MnSnSe4 (C2/m); r2SCAN; magnetic moment: 0.49 μB/atom
Pt3In (P63/mmc), neutral vacancy on the platinum sublattice, simulation box of 24 atoms; HISS; N(E) within ~0.4 eV of EF: 0.498 states/eV per atom
zinc-blende HgS, substitutional rhenium impurity at the mercury site, sublattice concentration 1/16; r2SCAN (remark: doubtful); ΔE_sub: 1.67 eV
LiCa2AgCl6 (R3), neutral vacancy on the calcium sublattice (site 2 of 2), simulation box of 30 atoms; HSE06; calculated widest band gap in the vicinity of the Fermi level: 3.684 eV; calculated HOMO-LUMO gap: 0.530 eV; largest atomic spin magnetic moment: 0.391 Bohr magnetons
BiAsSe3 (R3m), 2D sheet, 3-layer-thick film; vdW-DF-C09; valence band maximum below the vacuum level: 5.40 eV
MgCdZn4O6 (P3), neutral vacancy on the oxygen sublattice (next to 1 Cd, 1 Mg and 2 Zn), simulation box of 36 atoms; HSE06; calculated widest band gap in the vicinity of the Fermi level: 2.521 eV; calculated HOMO-LUMO gap: 2.521 eV
Mg2Rh5CoB2 (P4/mbm); optPBE-vdW; N(E) within ~0.4 eV of EF: 0.582 states/eV per atom; degree of spin polarisation around EF: -34.66 %; largest atomic spin magnetic moment: 2.002 Bohr magnetons
YPSe (P21/m); HSE06; calculated band gap Eg: 0.00 eV